DFT results

derived from HSE06, and from the study of self-trapping (r²SCAN, with the carrier's self-interaction removed), with any spin-orbit correction run on Ti2MgCaO6 (R3, rhombohedral) finished: calculated energy gap, corrected for any spin-orbit coupling, minus the depth of the self-trapped electron state below the CBM = 3.66 eV
derived from HSE06, and from the study of self-trapping (r²SCAN, with the carrier's self-interaction removed), with any spin-orbit correction run on AlTaO4 (C2/m) finished: calculated energy gap, corrected for any spin-orbit coupling, minus the depth of the self-trapped electron state below the CBM = 4.44 eV
derived from HSE06, and from the study of self-trapping (r²SCAN, with the carrier's self-interaction removed), with any spin-orbit correction run on double perovskite Ba2MgWO6 (Fm-3m) finished: calculated energy gap, corrected for any spin-orbit coupling, minus the depth of the self-trapped electron state below the CBM = 3.14 eV
derived from HSE06, and from the study of self-trapping (r²SCAN+rVV10, with the carrier's self-interaction removed), with any spin-orbit correction run on V3NbO10 (P-4m2, tetragonal) finished: calculated energy gap, corrected for any spin-orbit coupling, minus the depth of the self-trapped electron state below the CBM = 1.77 eV
derived from HSE06, and from the study of self-trapping (r²SCAN, with the carrier's self-interaction removed), with any spin-orbit correction run on NbRbSBr4 (C2, monoclinic) finished: calculated energy gap, corrected for any spin-orbit coupling, minus the depth of the self-trapped electron state below the CBM = 2.06 eV
derived from HSE06, and from the study of self-trapping (r²SCAN, with the carrier's self-interaction removed), with any spin-orbit correction run on Ca3V2O8 (C2/m) finished: calculated energy gap, corrected for any spin-orbit coupling, minus the depth of the self-trapped electron state below the CBM = 3.08 eV
derived from HSE06, and from the study of self-trapping (r²SCAN, with the carrier's self-interaction removed), with any spin-orbit correction run on Ti4SrBa3O12 (I4mm, tetragonal) finished: calculated energy gap, corrected for any spin-orbit coupling, minus the depth of the self-trapped electron state below the CBM = 2.79 eV
derived from HSE06, and from the study of self-trapping (r²SCAN, with the carrier's self-interaction removed), with any spin-orbit correction run on ordered Ge0.5Si0.5O2 (I-4, tetragonal) finished: calculated energy gap, corrected for any spin-orbit coupling, minus the depth of the self-trapped electron state below the CBM = 3.88 eV
derived from HSE06, and from the study of self-trapping (r²SCAN, with the carrier's self-interaction removed), with any spin-orbit correction run on NbO5As (P4/n, tetragonal) finished: calculated energy gap, corrected for any spin-orbit coupling, minus the depth of the self-trapped electron state below the CBM = 4.08 eV
derived from HSE06, and from the study of self-trapping (r²SCAN, with the carrier's self-interaction removed), with any spin-orbit correction run on TiCs2O3 (Cmcm, orthorhombic) finished: calculated energy gap, corrected for any spin-orbit coupling, minus the depth of the self-trapped electron state below the CBM = 3.70 eV
derived from HSE06, and from the study of self-trapping (r²SCAN, with the carrier's self-interaction removed), with any spin-orbit correction run on VCdCuO4 (Cmcm, orthorhombic) finished: calculated energy gap, corrected for any spin-orbit coupling, minus the depth of the self-trapped electron state below the CBM = 1.64 eV
derived from HSE06, and from the study of self-trapping (r²SCAN, with the carrier's self-interaction removed), with any spin-orbit correction run on TiNaRbO3 (C2/c, monoclinic) finished: calculated energy gap, corrected for any spin-orbit coupling, minus the depth of the self-trapped electron state below the CBM = 3.76 eV
derived from HSE06, and from the study of self-trapping (r²SCAN, with the carrier's self-interaction removed), with any spin-orbit correction run on scheelite-type ZrSiO4 finished: calculated energy gap, corrected for any spin-orbit coupling, minus the depth of the self-trapped electron state below the CBM = 4.40 eV
derived from HSE06, and from the study of self-trapping (r²SCAN, with the carrier's self-interaction removed), with any spin-orbit correction run on Ta2Sr2O7 (Cmcm, orthorhombic) finished: calculated energy gap, corrected for any spin-orbit coupling, minus the depth of the self-trapped electron state below the CBM = 3.49 eV
derived from HSE06, and from the study of self-trapping (r²SCAN+rVV10, with the carrier's self-interaction removed), with any spin-orbit correction run on TiPb3O5 (P4mm, tetragonal) finished: calculated energy gap, corrected for any spin-orbit coupling, minus the depth of the self-trapped electron state below the CBM = 1.09 eV
derived from HSE06, and from the study of self-trapping (r²SCAN, with the carrier's self-interaction removed), with any spin-orbit correction run on ZrNbO4F (P2221) finished: calculated energy gap, corrected for any spin-orbit coupling, minus the depth of the self-trapped electron state below the CBM = 3.12 eV